compound & symmetry & case & method & remark & result \\
\hline
elementary step CH3CCHCCH3* + * → CH3CCHCCH2* + H* on NiAl(100) with Al termination & - & - & rev-vdW-DF2 & - & C-H distance in the transition state (breaking bond) 1.87 Å; magnitude of the transition state's imaginary frequency (rigid slab) 640 cm-1; net Bader charge on the adsorbate in the transition state -2.52 e; zero-point correction to the forward barrier -0.17 eV \\
ZrF4(g) + 4 SiCl4(g) + 8 H2(g) → ZrSi2(s) + 2 SiF2(g) + 16 HCl(g) & - & - & optB88-vdW//rev-vdW-DF2 & this method missed its lab check, putting depositions too far uphill & electronic reaction energy 15.22 eV; reaction free energy with each gas at 1 bar (200 °C) 11.14 eV; reaction free energy with each gas at 1 bar (300 °C) 10.30 eV; reaction free energy with each gas at 1 bar (400 °C) 9.47 eV \\
TaN(001)–amorphous HfO2–TaN(001) junction with O added at an areal density of 4.8 nm⁻² & - & interstitial H (3.2 Å into the electrode from the electrode's outer plane; nearest its centre are H at 0.0 Å, Ta at 1.7 Å and Ta at 1.8 Å) in a stack & PBEsol on r2SCAN geometries & atoms' shifts narrowly missed their lab check; one small model of the interface; the stack has a lower, rebuilt form & initial-state N 1s binding-energy shift caused by the defect (one atom 3.4 Å from the defect's centre, the higher in value of 2 sorts there) 0.13 eV; initial-state N 1s binding-energy shift caused by the defect (one atom 3.5 Å from the defect's centre, the 3rd highest in value of 3 sorts there) -0.45 eV; initial-state N 1s binding-energy shift caused by the defect (one atom 3.5 Å from the defect's centre, the 2nd highest in value of 3 sorts there) -0.10 eV; initial-state N 1s binding-energy shift caused by the defect (one atom 3.5 Å from the defect's centre, the highest in value of 3 sorts there) 0.08 eV \\
O adatom on Pt(111) & - & 2 O* per cell, areal density 4.2 nm⁻², weakest-binding O at its minimum-energy site, other O* staying adsorbed & rev-vdW-DF2 & - & height of O above the clean surface's top atoms 1.20 Å; distance from O to the nearest Pt 2.03 Å; distance from O to the nearest other O of the layer 2.96 Å; Bader charge of O -0.65 e \\
antipolar orthorhombic (Pbca) HfO2 with La on 12.5% of the cation sites and compensating vacancies on 3.12% of the O sites & - & clamped to the polar phase's (001) plane at 0% biaxial strain, in its own lowest orientation, one quasi-random Hf28La4O62 cell & HSE06 on r2SCAN+rVV10 geometries & not checked against measurements & highest filled level relative to the polar Pca21 film's (aligned at the anions) -0.06 eV; lowest empty level relative to the polar Pca21 film's (aligned at the anions) -0.07 eV \\
amorphous In-Ga-Zn oxide (In:Ga:Zn = 1:4:1) & - & O atom (bonded to 3 Ga; 3.08 Å from the defect) at interstitial H (charge -1; as H on metal; nearest metals Zn at 1.6 Å, Ga at 1.8 Å, Ga at 2.4 Å, Ga at 2.8 Å and Ga at 2.9 Å) & r2SCAN & such values missed their lab check; a learned potential made the glass; usually not the lowest form at this charge; includes a lasting rearrangement of the glass & quadrupole coupling C_Q of ¹⁷O 6.41 MHz; field-gradient asymmetry η 0.15 \\
transition state for the gas-phase addition reaction WO2Cl2 + HCOOH → WO(HCOO)(OH)Cl2 & - & reaction step 1 of 2 on the singlet potential energy surface & ωB97X-D3(BJ) & - & magnitude of the imaginary frequency 53 cm-1; total Hirshfeld charge on the first reactant's atoms 0.03 e \\
RhSi & Pnma & Ir migration by the vacancy mechanism, on Rh's site, paired with a vacancy of Rh, axes b < a < c & PBEsol on r2SCAN geometries & the same calculation in r2SCAN missed its lab check & activation energy of diffusion at a fixed vacancy concentration 2.89 eV \\
non-crystalline In-Zn oxide of metal composition In:Zn = 2:1 & - & In atom (bonded to 6 O at 2.07 to 2.33 Å), melt-quench model no. 6, without defects & r2SCAN & such values missed their lab check, which had only other elements; a learned potential made the glass & quadrupole coupling C_Q of ¹¹⁵In 172 MHz; field-gradient asymmetry η 0.69 \\
(110) face of molybdenum with 0.5 monolayer of atomic oxygen in a (2×1) superstructure on threefold-coordinated hollow sites & - & reaction InMe3 → InMe2* + Me* (dissociative adsorption), A = 1.12 nm² per surface cell & RPBE//r2SCAN+rVV10 & not checked against measurements & adsorption energy before reaction (negative if bound) 0.37 eV; reaction energy (from the separated reactants to the product) -0.17 eV; reaction energy (from the separated reactants to the product, at the best site found) -0.34 eV \\
the reaction Al(C2H5)(CH3O)* → Al(CH3O)* + C2H5* on Al-terminated D023-ZrAl3(110) & - & - & optB88-vdW//rev-vdW-DF2 & this method puts whole depositions too far uphill & reaction energy (each species adsorbed separately) 0.73 eV \\
Pca2_1 ZrO2 (010) slab in vacuum (6 cation layers) & - & La-doped in the second cation plane, 2 Zr replaced and 1 O removed per 2×1 cell of 54 Å², no adsorbates, polar axis c & one-shot HSE06 on r2SCAN+rVV10 orbitals and geometries & not checked against measurements; the k-mesh can miss a band edge & ionisation energy (face near the dopants) 8.11 eV; ionisation energy (far face) 8.77 eV; electron affinity (face near the dopants) 2.87 eV; electron affinity (far face) 3.52 eV; computed band gap (counting any surface states) 5.25 eV \\
hexagonal La2O3 & - & nitrogen dopant on an oxygen site complexed with a silicon dopant on a lanthanum site (NO–SiLa), charge -2, 6-fold O site, C1 site symmetry slightly distorted from Cs & RPBE at r2SCAN's lattice & - & mean distance from Si to 2 O neighbours (for the defect's Si) 1.780 Å; bond length N-Si (at the defect) 1.822 Å \\
V_O near the orthorhombic HfO2(100)/amorphous Al2O3 interface & - & 1.0 Å into the amorphous Al2O3 from interface 2, at a site bonded to 2 Al + 1 Hf, Fermi level at the VBM of orthorhombic HfO2, against O2 molecules & HISS & one site in one model; a lower structure may be missing; not checked against measurements & formation energy (charge +2) -1.74 eV \\
unsupported ultrathin film of rutile-phase TiO2 (P42/mnm) consisting of 6 cation planes parallel to (110) & - & Lu-doped on Ti sites in a 2×1 cell, 2 Lu and 1 O vacancy per 38 Å² cell, bare, dopants in the outermost cation layer & r2SCAN on r2SCAN+rVV10 geometries & the same calculation in r2SCAN+rVV10 missed its lab check & segregation energy from the film's middle (negative if favorable) -0.627 eV per Lu \\
an intermediate of the gas-phase ligand exchange RhCl(PF3)2 + SiH(CH3)3 → RhH(PF3)2 + SiCl(CH3)3 & - & singlet, whose only reacting bonds are the old Rh-Cl and the new Rh-H & ωB97M-V//ωB97X-D3(BJ) & not checked against measurements & enthalpy at 298 K relative to the separated reactants -96.8 kJ/mol \\
amorphous Ga-Zn oxide (Ga:Zn = 1:5) & - & Zn atom (neighbours O at 1.79, 1.82 and 2.11 Å; nearest metal Zn at 3.02 Å; 2.32 Å from the defect) at an O vacancy (charge +2; the missing O was bonded to 5 Zn; nearest metals Zn at 2.3 Å, Zn at 2.3 Å, Zn at 2.4 Å, Zn at 2.6 Å and Zn at 2.7 Å) & HSE06 on r2SCAN geometries & such values missed their lab check; a learned potential made the glass; includes a lasting rearrangement of the glass & quadrupole coupling C_Q of ⁶⁷Zn -57.6 MHz; field-gradient asymmetry η 0.74 \\
MoSi2 & P6222 & (10-11) surface, C40 structure, 17.0 Å slab, relaxed in the 1×1 cell, a cut that shares one atomic plane's atoms between the two sides, with Si outermost on both sides, for the Mo atom 1.10 Å below the outermost atom & r2SCAN & r2SCAN probably overstates the clean faces' magnetism; treated as a metal, though r2SCAN gives it a small gap & outward displacement from the bulk site -0.07 Å; lateral displacement from the bulk site 0.08 Å; Bader charge 0.23 e; shortest Mo-Si distance 2.49 Å \\
parallel bilayer of H-WTe2 on SnS2 sliding from AbC AbA to AbC BcB stacking & - & atomic planes listed from the bottom, A/B/C for anions, layers strained to share one in-plane unit cell & rev-vdW-DF2 & not checked against measurements & lattice constant 3.596 Å \\
H⁺ release from aqueous [Pb(C5H7O2)(H2O)3]⁺ yielding dissolved [Pb(C5H7O2)(OH)] plus 2 H2O & - & ligand, in any protonation state: acetylacetonate & PBE0-D3(BJ)/SMD//B3LYP-D4 with no outer waters and a literature proton hydration energy & the same calculation in ωB97M-V/SMD missed its lab check; the method's mean absolute error on like measurements is 4.1 log units & pKa at 25 °C 8.2 \\
monoclinic HfO2 & P21/c & Sr on Hf's site & HSE06 & - & distance from the Sr atom to its nearest neighbour, O (charge 0) 2.26 Å; displacement of the Sr atom from the lattice site (charge 0) 0.18 Å; distance from the Sr atom to its nearest neighbour, O (charge -2) 2.26 Å; displacement of the Sr atom from the lattice site (charge -2) 0.09 Å \\
MFM capacitor at 0 V (ferroelectric: Pca21 Hf0.5Zr0.5O2 (001), both electrodes: Si-terminated CoSi2 (001)) & - & 8 cation planes thick, ordered alloy, fluorite-type CoSi2 strained to fit the film, abrupt single-domain model, polarization counted from cubic fluorite, with 1/2 O removed and 1/2 N added for each outermost cation at its top interface, polarized toward the top interface & PBEsol on r2SCAN+rVV10 geometries & not checked against measurements; the electrode is strained by up to 5.1% & shift of the top interface's electron barrier from the stoichiometric interface's 0.48 eV \\
GeH2(SiH3)–OH + H2O (aqueous Ge–O cleavage, SiGe cluster model) & - & associative pathway in pure water, 3 extra explicit H2O & DLPNO-CCSD(T)/CBS//B3LYP-D4 plus ωB97M-V/SMD solvation & this method missed its lab check & Gibbs energy barrier at 25 °C (largest rise from the reactants or any minimum reached first) 118.9 kJ/mol; log10 of the Eyring rate per bond in s⁻¹ (25 °C, in pure water) -8.0 \\
magnesium zinc selenide (MgZnSe2) & No. 115 & interstitial manganese atom (Mn_i), alloy with an ordered atomic arrangement & r2SCAN+rVV10 & - & Bader charge of the Mn atom (defect charge +2) 1.07 e; Bader charge of the Mn atom (defect charge +1) 0.85 e; Bader charge of the Mn atom (defect charge 0) 0.65 e \\